{"formula": "zinc blende Si₀.₅Ge₀.₅", "case": "+0.5% (001) biaxial strain", "xc": "LDA", "me* [m0]": 0.27}
{"formula": "ordered Ga₀.₅In₀.₅N", "sg": "I4̄2d, tetragonal", "xc": "PBEsol", "me* [m0]": 0.05}
{"formula": "sulvanite-type Cu₃VSe₄", "xc": "PBE", "me* [m0]": 1.59}
{"formula": "GeSi3", "sg": "P3m1", "case": "-1.5% uniaxial strain along [0001], other dimensions held", "xc": "GFN1-xTB (tight binding)", "me* [m0]": 0.30}
{"formula": "rock-salt CaS", "sg": "Fm-3m", "xc": "PBEsol", "me* [m0]": 0.40}
{"formula": "ordered In₀.₅Al₀.₅P", "sg": "P3m1, trigonal", "xc": "GLLB-SC", "me* [m0]": 0.37}
{"formula": "α-GeTe", "sg": "R3m, rhombohedral", "case": "-1% (0001) biaxial strain", "xc": "r2SCAN", "me* [m0]": 0.19}
{"formula": "HfSiC₂", "sg": "R3m, rhombohedral", "case": "+2.4% (0001) biaxial strain, out-of-plane dimension fixed", "xc": "r2SCAN", "remark": "doubtful", "me* [m0]": 0.71}
{"formula": "wurtzite ZnO", "sg": "P63mc", "case": "+0.8% biaxial strain in the (0001) plane", "xc": "GLLB-SC", "me* [m0]": 0.23, "expt.": "unstrained ZnO (wurtzite, P63mc): electron mass = 0.24 m_e"}
{"formula": "zinc-blende BP", "sg": "F-43m", "case": "+1.2% biaxial strain in the (001) plane", "xc": "GFN1-xTB (tight binding)", "me* [m0]": 0.54, "expt.": "unstrained BP (zincblende, F-43m): electron mass = 0.67 m_e (300 K)"}
{"formula": "Li3Sb", "sg": "Fm-3m", "case": "+5.4% shear strain between [001] and [110]", "xc": "PBEsol+D3(BJ)", "remark": "doubtful: differences from other cells or methods may come from unequal k-meshes, smearings or other settings", "me* [m0]": 0.37}
{"formula": "ZrSiC₂", "sg": "R3m, rhombohedral", "xc": "PBE", "me* [m0]": 0.49}